Crystal & System & Functional & Remark & Result \\
\hline
gaseous WOF4(AsH3) & name: (arsine)tetrafluorooxotungsten & B2GP-PLYP-D3(BJ)//ωB97X-D3(BJ) & not checked against measurements & first vertical ionization energy 11.14 eV; adiabatic IE 9.73 eV; EA_v 1.34 eV; EA_adiab 1.99 eV; vertical detachment energy of the anion 2.56 eV \\
gas-phase ion-pair formation e⁻ + RhCp(CO)(N2) → RhCp(CO)⁻ + N2⁺ + e⁻ & - & ωB97M-V//ωB97X-D3(BJ) & not checked against measurements & thermodynamic threshold (T = 0 K) 15.45 eV \\
gas-phase reaction MoF4 + NH3 → MoF3(NH2) + HF & - & r²SCAN-D4//PBE0-D3(BJ) & not checked against measurements & reaction enthalpy ΔH$_r$ at T = 298 K 40.8 kJ mol⁻¹ \\
transfer of one iodine atom from adsorbed Al(N(CH$_3$)$_2$)I2 to the Al/Sc-terminated Al$_3$Sc(111) surface leaving adsorbed Al(N(CH$_3$)$_2$)I & - & rev-vdW-DF2 & this method missed its lab check & energy barrier for the surface reaction from the adsorbed initial state 0.11 eV; apparent activation barrier, referenced to the gas-phase reactant -2.28 eV \\
ML SnS (SnS structure) & biaxial strain: +4%, starting geometry for relaxation: polar & PBEsol with spin-orbit coupling & not checked against measurements & valence band maximum relative to the vacuum above (at 0.79 of the way from Γ to X) -4.873 eV; conduction band minimum relative to the vacuum above (at 0.80 of the way from Γ to X) -3.503 eV \\
NH$_2$/NH-terminated amorphous Si$_3$N$_4$ (4.3 NH$_2$/nm², 4.3 NH/nm²) & bis(2,4-dimethylpentadienyl)ruthenium adsorbed on a full inhibitor layer of acetylacetone (enol) (bound by Hacac + NH2* → C5H7O2* + NH3; 3.4 per nm²), 1.16 nm² surface unit cell & ωB97M-V//r²SCAN+rVV10 & not checked against measurements; one patch of a glass that a learned potential made; the slab has a lower form & molecular E$_{ads}$, negative for exothermic adsorption -0.80 eV \\
C (interstitial) at a grain boundary in RuAl (CsCl prototype, asymmetric Σ75, (3 -4 0)/(2 -11 10), 52.2°) & number 65 of 125 candidate sites, most stable first, ranked by a machine-learned force field, solute areal density 0.75 nm⁻² & LAK + Landauer transport & the same calculation in r2SCAN missed its lab check on pure metals' clean boundaries & segregation-induced change in GB specific resistance 0.099 fΩ m²; resistance–area product (RA) 1.51 fΩ m²; mean probability of electron backscattering into the (3 -4 0) grain for incidence from that grain 67.1 %; mean probability of electron backscattering into the (2 -11 10) grain for incidence from that grain 67.3 %; area-normalised Landauer conductance, G/A 0.4446 ×10¹⁵ S/m² \\
amorphous InGaZnO$_4$ & Ga atom (neighbours O at 1.83, 1.87, 1.88 and 1.92 Å; nearest metal Zn at 2.89 Å; 2.22 Å from the defect) at an O vacancy (charge +2; the missing O was bonded to 2 In and 2 Ga; nearest metals Ga at 2.2 Å, In at 2.3 Å, Ga at 2.3 Å, In at 2.7 Å and Zn at 3.0 Å) & HSE06 ΔSCF on r²SCAN geometries & not checked against measurements; a learned potential made the glass; includes a lasting rearrangement of the glass; without the cell's charged background, about 0.2 eV higher per unit of positive charge & ΔBE(Ga 2p) relative to the Ga mean in the defect-free film 0.92 eV \\
trimethylaluminum (TMA) adsorbed on clean TaC(100) & intact molecule, surface coverage 0.78 nm^-2 & r²SCAN+rVV10 & - & surface preparation energy (distortion to the adsorption geometry) 0.28 eV; molecular deformation energy on adsorption 1.06 eV; interaction energy of adsorbate and substrate frozen in their adsorbed geometries -3.55 eV; dispersion component of the adsorption energy from the nonlocal correlation functional -0.53 eV \\
transition state of the gas-phase abstraction Pt(MeCp)(CH3)3 + NH2 → Pt(MeCp)(CH2)(CH3)2 + NH3 & doublet pathway & ωB97X-D3(BJ) & - & d(C–H) of the breaking bond 1.28 Å; Mayer bond order (MBO) of the C–H bond being broken 0.62; N···H separation in the nascent bond 1.33 Å; BO_Mayer(N–H) of the forming bond 0.46 \\
the gas-phase dissociation Ti(CF3)(OMe)3⁻ → Ti(OMe)3⁻ + CF3 & - & ωB97M-V//ωB97X-D3(BJ) & not checked against measurements & D(0 K) 3.73 eV \\
non-crystalline SiO$_2$ with 4.1 surface OH per nm² & reaction O-H* + O-SiCl3* → (O)2SiCl2* + HCl (later ligand exchange; following O-H* + SiCl4 → O-SiCl3* + HCl; the grafted Si is bonded to one O of the surface), surface cell area 1.45 nm² & rev-vdW-DF2//r²SCAN+rVV10 & not checked against measurements; one patch of a glass that a learned potential made & reaction energy to the separated products 0.35 eV; surface reaction energy excluding product desorption 0.13 eV; desorption energy E$_{des}$ (gaseous product) 0.22 eV \\
interstitial oxygen in amorphous indium zinc oxide (In:Zn = 1:3) & at a site where it rests at charge 0 as a peroxide ion, with O bonded to Zn at 2.12 Å, In at 2.16 Å, and O bonded to Zn at 1.99 Å, Zn at 2.04 Å, Zn at 2.13 Å, Fermi level at the conduction band minimum, against ½O2 & HSE06 & a learned potential made the glass; not checked against measurements, and a related check on crystals missed; one site in one model & defect formation energy, q = 0 0.70 eV; defect formation energy, q = -2 -0.60 eV \\
amorphous Ta2O5 with 4.7 OH per nm², carrying the product of MoCl5 → MoCl4* + Cl* (with one of the surface's O pulled off it and onto the Mo in the product's settled form) & reaction MoOCl4* + H2 → MoHOCl3* + HCl, 1.27 nm² cell, gas at 10 Pa & transition-state theory on HSE06-D3(BJ)//r²SCAN+rVV10 & not checked against measurements; one patch of a glass that a learned potential made; the precursor's own reaction is doubtful; the reference surface relaxed to a lower form; the slab has a lower form & Arrhenius activation energy referenced to the adsorbed state at 250 °C 1.19 eV; log10 of the rate constant from the adsorbed state in s⁻¹ at 250 °C -1.4; log10(k_−1/s⁻¹) for the reverse step at 250 °C 8.6; −k$_B$ d ln k$_{des}$/d(1/T) of the gaseous product at 250 °C 0.39 eV; lg(k$_{des}$/s⁻¹) for gaseous product desorption, T = 250 °C 11.4; log10 of the probability of reaction per gas-surface collision at 250 °C -13.6 \\
the gas-phase dissociation AlH2(OSiMe3) → AlH(OSiMe3) + H & - & CCSD(T)//ωB97X-D3(BJ) & not checked against measurements & dissociation energy at 0 K 3.59 eV \\
amorphous In-Ga-Zn oxide (In:Ga:Zn = 3:1:1) & Ga atom (bonded to 5 O; to 4 O without the defect; 3.50 Å from the defect) at interstitial H (charge -1; as a hydroxyl; nearest metals In at 2.7 Å, In at 2.8 Å, In at 2.9 Å, In at 3.0 Å and Zn at 3.1 Å) & HSE06 on r²SCAN geometries & such values missed their lab check; a learned potential made the glass; metals trap two of the electrons, and in HSE06 such forms are almost never as stable as charge +1; includes a lasting rearrangement of the glass & ⁷¹Ga C_Q 21.4 MHz \\